Simulation summary

According to r2SCAN0, of the electrons alone, at long wavelengths, Al4CdO7 (C2/c, no. 15) has a birefringence of 0.034 and a refractive index of 1.637.
According to r2SCAN, Hf2NbMn3 (Amm2) has a bulk modulus of 101 GPa.
At the r2SCAN level, Rh12Sr2Si7 (P-6, no. 174) shows a volume of 15.1 Å³ per atom.
At the r2SCAN level, Y3C (C2/m, no. 12) (spin-orbit: if heavy) shows a resistivity at 300 K of a square wire 8 nm wide in r2SCAN, with any correction for spin-orbit coupling of 140.7 μΩ cm.
At the HSE06 level, ordered ZnSe0.2S0.8 (I-4m2, no. 119) shows a computed least direct gap of 3.11 eV.
At the r2SCAN+U level, CrP3O9 (chromium(III) metaphosphate) (Cc, no. 9) (remark: the magnetic order is undecided) shows a magnetic moment of 0.23 μB per atom.
According to r2SCAN, PdMn3S6 (C2/m, no. 12) has a Debye mean of the sound speeds of 2.72 km/s, a highest sound speed in any direction of 6.25 km/s, a lowest sound speed in any direction of 1.42 km/s, an acoustic impedance of a polycrystal of 21.1 MRayl and a least lattice thermal conductivity at 300 K by Cahill's model of 0.73 W/(m K).
According to r2SCAN+DMFT at 600 K with no U on the anions, Ti6N5 (C2/m, no. 12) has a weight of the conductivity under 0.5 eV by DMFT, as a share of the bands' of 100 %, a daylight transmittance of a metal's 10 nm film by DMFT of 31 %, a solar absorptance of a flat surface by DMFT of 33.3 %, an absorption coefficient at 5000 nm by DMFT of 30.2 per μm, a reflectance at 5000 nm by DMFT of 86 % and a paramagnet's gap in DMFT's optics of 0.0 eV.
According to r2SCAN, the (001) surface of YNi4Ge2 (Pnma) (no spin) has a surface energy of 1.25 J/m².
As measured, BaTi4O9 (Pmmn) has a thermal conductivity of 0.02 W/(cm K) (ceramic, 298 K). At the Boltzmann equation in PBEsol level, BaTi4O9 (BT4) (Pmmn, no. 59) (temperature: 300) shows a mean lattice thermal conductivity at 300 K by the Boltzmann equation in PBEsol of 1.91 W/(m K), a lattice thermal conductivity in its worst direction at 300 K by the Boltzmann equation in PBEsol of 1.27 W/(m K), a ratio of the best direction's lattice thermal conductivity to the worst's at 300 K by the Boltzmann equation in PBEsol of 2.24, a mean width of the phonons, as a share of their frequency, at 300 K by the Boltzmann equation in PBEsol of 5.44 % and a share of the lattice thermal conductivity that is tunnelling between modes at 300 K by the Boltzmann equation in PBEsol of 38.02 %.
According to an index that was given by hand, SnTi4Se8 (R-3m, no. 166) (gap: HSE06, wavelength: 365, period: 100, width: 30, height: 150) (remark: with an index that was given by hand) has a wire-grid extinction ratio at 365 nm of 21.8 dB, a wire-grid transmittance at 365 nm of 65 %, a film's refractive index n at 365 nm of 2.12 and a film's extinction coefficient k at 365 nm of 2.12.
According to the bands' velocities (r2SCAN, with PBEsol's spin-orbit correction), Hf3AlO (Cmcm) has a plasma energy in r2SCAN of 3.54 eV.
At the r2SCAN level, Zn3CaO4 (Cm, no. 8) shows a magnetic moment of 0.00 μB per atom.
According to r2SCAN, Al3O3N (R-3m, no. 166) has a formation energy of -2.79 eV per atom.
At the AMSET without the carriers' screening of phonons (r2SCAN's bands fitted to HSE06's, with spin-orbit coupling) level, LiAlTe2 (lithium aluminum ditelluride) (I-42d, no. 122) shows a mobility of electrons at 600 K by AMSET of 36 cm²/(V s), a peak power factor with electrons at 600 K by AMSET of 15.5 μW/(cm K²), a Seebeck coefficient with 10¹⁹ electrons per cm³ at 600 K by AMSET of -361 μV/K, a peak figure of merit with electrons at 600 K for an assumed lattice of 0.55, a mobility of electrons at 600 K by AMSET along the second-best axis of 36 cm²/(V s) and a rate at which polar phonons scatter electrons in the pure crystal at 600 K of 96.9 per ps.
At the phonons alone in PBEsol, at 300 K level, LaTe3 (Cmcm) shows a mean free path of electrons at 300 K of 6.6 nm.